DFT results

Rb2CoPd2S4 (space group Fmmm) by HSE06 → computed band-gap energy 2.0 eV
MoRu4Ga3 (space group I4/mmm) by r2SCAN → formation energy per atom -0.3 eV/atom
Bi2Ga4O9 (space group Pbam) by the RPA on formation and cohesion (on r2SCAN's orbitals) → E_coh (RPA) 4.41 eV/atom, energy of formation from the elements within the RPA -1.88 eV/atom
SrFeSbO5 (110) surface (space group C2/c) by r2SCAN → surface energy γ 1.3 J m-2
Hf2Ni (100) surface (space group I4/mcm), spin polarisation off by r2SCAN → surface energy γ 2.1 J m-2
Sr3MgSb2O9 (space group P-3m1) by HSE06 → computed direct gap Eg^dir 3.21 eV
Hg2ZnS3 (space group Cmc21) by r2SCAN+rVV10 → first-stage gravimetric sulfur release capacity 11.4 %
Lu4Hf3O12 (space group P-1) by r2SCAN → volume per atom 13 Å³/atom
AgZn2AlS4 (space group I-42m) by AFQMC on the volume (with the RPA's size correction) → bulk modulus from auxiliary-field quantum Monte Carlo 72.8 GPa, AFQMC atomic volume 20.39 Å³/atom, AFQMC volume correction 0.0 %
Mn5B6 (space group Cmmm) by r2SCAN → formation energy per atom -0.4 eV/atom
TiMnSb (001) surface (space group P4/nmm) by r2SCAN → surface energy γ 0.7 J m-2
rock-salt sodium hydride by r2SCAN → energy required to liberate one H2 molecule 1.15 eV per molecule, weight fraction released as H2 in the first step 4.20 %